{"formula": "gaseous SiMe3(vinyl)", "case": "name: vinyltrimethylsilane", "xc": "CCSD(T)//ωB97X-D3(BJ)", "remark": "not checked against measurements", "ionisation energy (vertical) [eV]": 9.94, "IP_ad [eV]": 9.31}
{"formula": "gas-phase abstraction Ta((CH3)3CN)(N(CH3)2)3 + H → Ta(CH3C(CH2)(CH3)N)(N(CH3)2)3 + H2", "xc": "ωB97X-D3(BJ)", "length of the first reactant's carbon–hydrogen bond undergoing reaction [Å]": 1.10, "MBO of the reacting C–H bond in reactant 1": 0.96, "Hirshfeld stockholder charge of the first reactant's tantalum atom [e]": 0.67, "q_Hirshfeld(C) at the reaction site in the first reactant [e]": -0.12}
{"formula": "a-Al₂O₃/a-SiO₂ stack", "case": "Al atom (bonded to 4 O at 1.71 to 1.81 Å; 3.6 Å from the defect's centre; 0.3 Å into the amorphous Al2O3 from the interface) at interstitial H (charge -1; 1.5 Å into the amorphous Al2O3 from the interface) in a stack", "xc": "r2SCAN ΔSCF on HSE06 geometries", "remark": "atoms' shifts narrowly missed their lab check; one small model of the interface; the frozen core made Al's shifts 12% off in test molecules", "Al 2p core-level shift relative to the same atom in the defect-free structure [eV]": -0.76}
{"formula": "gaseous IrO3⁻", "case": "triplet, anion of: iridium trioxide", "xc": "r2SCAN-D4//ωB97X-D3(BJ)", "remark": "the singlet is spin-contaminated, so the true gap is probably about twice this", "ΔE_elec(singlet − triplet) [eV]": 0.32}
{"formula": "amorphous SiO2 with 4.1 OH per nm²", "case": "band of the antisymmetric Si-C stretch of CH3 bonded to Si (mixed with the rock of CH3 bonded to Si; skeletal bend at Si bonded to two C, N and O; one mode per cell) at the reacting site after the step O-H* + SiMe3(NMe2) → O-SiMe2(NMe2)* + CH4, 1.5 nm² cell", "xc": "rev-vdW-DF2", "remark": "one small patch, and a learned potential made the glass; the product may have lower forms", "mean length of the bonds involved in the stretch [Å]": 1.861}
{"formula": "monoclinic hafnium(IV) oxide", "sg": "#14", "case": "N at an interstitial site, charge state -1, 3-fold coordinated O site, C1 symmetry", "xc": "RPBE at r2SCAN's lattice", "remark": "the structure may be metastable in r2SCAN", "N–O bond length at the defect [Å]": 1.522}
{"formula": "non-crystalline In–Ga–Zn oxide with [In]:[Ga]:[Zn] = 10:1:1", "case": "O atom (bonded to 3 In and 1 Zn; 3.42 Å from the defect) at an O vacancy (charge +2; the missing O was bonded to 3 In; nearest metals In at 2.4 Å, In at 2.6 Å, In at 2.9 Å, In at 2.9 Å and Zn at 3.2 Å)", "xc": "DFT (r2SCAN)", "remark": "such values missed their lab check; a learned potential made the glass", "C_Q(¹⁷O) [MHz]": -2.28, "asymmetry parameter η of the electric field gradient tensor": 0.85}
{"formula": "vacancy-compensated Mn-doped ZrO₂ (monoclinic, P21/c) with 3.12% Mn on cation sites and 1.56% vacancies on O sites", "case": "fully relaxed, single Zr₃₁MnO₆₃ SQS", "xc": "r2SCAN+rVV10", "mean q_B(Mn) [e]": 1.52, "mean q_B(Zr) [e]": 2.68, "mean q_B(O) [e]": -1.34}
{"formula": "H at a Σ = 13 (31-40)[0001] symmetric tilt GB in hexagonal close-packed Ru", "case": "0.83 nm² per solute atom", "xc": "RPBE", "remark": "only its sign in r2SCAN was checked against measurements; the host has moments that may be an artifact", "change in Griffith work of interfacial separation per solute atom (Rice-Wang, negative if embrittling), solute at the energetically preferred site on either fracture surface [eV]": -0.72}
{"formula": "beryllium–cobalt neutral-atom pair in isolation", "case": "lowest state found, E_int/V_nn, with V_nn the nuclear repulsion energy", "xc": "scalar-relativistic r2SCAN", "remark": "not checked against measurements", "screening function at r = 0.35 Å": 0.140, "screening function at r = 0.4 Å": 0.113, "screening function at r = 0.45 Å": 0.0932, "screening function at r = 0.5 Å": 0.0770}
{"formula": "pseudomorphic Ru on Au(110)", "xc": "r2SCAN+rVV10", "remark": "this method missed its lab check on wetting; two layers have merged into one denser, buckled layer", "layer-resolved formation energy per atom, ML 3, relative to unstrained bulk metal [eV]": 0.27}
{"formula": "Ag-doped Σ5 (210)[001] symmetric tilt grain boundary of bcc Mo", "case": "0.89 nm² per solute atom", "xc": "DFT (r2SCAN)", "remark": "only its sign was checked against measurements", "change in Griffith work of interfacial separation per solute atom (Rice-Wang, negative if embrittling), solute at the energetically preferred site on either fracture surface [eV]": -1.51, "segregation-induced change in ideal work of fracture per unit area, solute at its most stable site on either fracture surface [J/m²]": -0.27}
{"formula": "fluorinated w-ZnO(10-10) (11.9 F/nm²)", "case": "ligand transfer F* + SOCl2 → Cl* + SOFCl, which hands Cl to a top Zn atom (originally bonded to 4 F and 1 O), 1.34 nm² surface cell", "xc": "HSE06-D3(BJ)//r2SCAN+rVV10", "remark": "r2SCAN+rVV10 missed its lab check on barriers; the surface is metastable, as it has a lower form", "E(TS) − E(adsorbed state) [eV]": 0.86, "transition-state energy relative to the separated reactants [eV]": 0.37, "E_a,rev (from the adsorbed products) [eV]": 0.60}
{"formula": "La-substituted polar orthorhombic Hf₀.₅Zr₀.₅O₂ with La on 6.25% of cation sites and 1.56% of the O sites vacant to compensate it", "case": "biaxially strained (+1%) (001) film, single Hf₁₅Zr₁₅La₂O₆₃ SQS, coherent polarization reversal, O-crossing path through Pbcm (cation planes traversed)", "xc": "DFT-PBEsol", "remark": "not checked against measurements", "ferroelectric switching barrier [meV per formula unit]": 143.4, "energy difference between the reversed and initial states at fixed dopant positions [meV per formula unit]": 5.7, "½ΔP on switching, c-axis component [μC/cm²]": 66.9}
{"formula": "gas-phase ion-pair formation e⁻ + GaCl2(NEt2) → GaCl2⁻ + NEt2⁺ (rearranged) + e⁻", "xc": "PBE0-D3(BJ)//ωB97X-D3(BJ)", "remark": "not checked against measurements", "minimum energy thermochemically required for the reaction at 0 K [eV]": 5.17}
{"formula": "AlRe₂", "sg": "#139", "xc": "r2SCAN + defect scattering theory", "remark": "not checked against measurements", "residual resistivity per at.% excess Re in the dilute limit, with Re_Al antisite defects [micro-ohm cm]": 22.2, "residual resistivity per at.% excess Al in the dilute limit, with Al_Re antisite defects [micro-ohm cm]": 35.2}